| compound | space group | case | theory | remark | result |
|---|---|---|---|---|---|
| CaAu2AgZn2 | P-3m1 | -2% biaxial strain in the (0001) plane | HSE06 | - | volume 19.2 Å³ per atom |
| CdTl2GeS4 | I-42m, tetragonal | - | HSE06 | - | theoretical band gap 1.64 eV |
| Al4In2P3As3 | P3m1, trigonal | lattice fixed to that of Ga2Al4P3As3 | r2SCAN | - | lowest optical phonon at the zone centre (negative if imaginary) 35.94 cm⁻¹; mean electronic relative permittivity 8.215; long-wavelength refractive index (mean over directions) 2.866; birefringence (extraordinary less ordinary index) 0.100 |
| Mg2ZnO3 | Cc | -1.2% biaxial strain in the (001) plane | r2SCAN | - | lattice constant a 5.514 Å; lattice constant b 9.539 Å; lattice constant c 5.624 Å; density 3.853 g/cm³; mean distance to the nearest neighbour 1.957 Å; shortest distance from Zn to its first shell of neighbours 1.970 Å |
| HgLi4Sb2 | R-3m, rhombohedral | - | PBEsol | doubtful | static dielectric constant 12.1 |
| Pd3Eu2 | Immm, orthorhombic | - | r2SCAN | - | density of states within about 0.2 eV of the Fermi level 3.399 states/eV per atom; spin polarisation near the Fermi level 92.45 %; shear modulus (Hill average) 24.78 GPa; Young's modulus (Hill average) 67.26 GPa; largest spin moment on one atom 6.829 μB; Poisson's ratio (Hill average) 0.357 |
| InAu2AsS4 | P1 | - | PBEsol | - | bulk modulus 17 GPa |
| Ni2PdCo | R3m, rhombohedral | - | r2SCAN | - | lattice constant a 2.578 Å; lattice constant c 24.72 Å; density 9.900 g/cm³; mean distance to the nearest neighbour 2.470 Å; shortest distance from Co to its first shell of neighbours 2.434 Å; longest distance from Co to its first shell of neighbours 2.578 Å |
| NiSn | P63/mmc | - | PBEsol+DMFT | - | largest lasting moment of a d shell in the paramagnet 0.055 μB; largest instantaneous moment of a d shell 0.970 μB; mass enhancement of the quasiparticles 1.207 |
| HfSnO3 | R3m, rhombohedral | (0001) biaxial strain, ε = -4.5% | PET-OMAD-S (machine-learned potential) | - | volume 13.5 Å³ per atom |
| AlZn2Cu | Pmm2, orthorhombic | - | HSE06 | - | volume 14.2 Å³ per atom |
| TiSc2B6 | P6/mmm, hexagonal | - | r2SCAN | - | volume 9.5 Å³ per atom |